* monoclinic strontium tungstate (P2/c): DD-RSH-CAM calculated band gap 6.0 eV